Computed values

Ca2LaN2 (R-3m, no. 166), (11-20) surface plane, t_film = 7.4 Å by HSE06 (remark: doubtful: it includes the strain energy of another functional's geometry) => E_surf 0.8 J m⁻²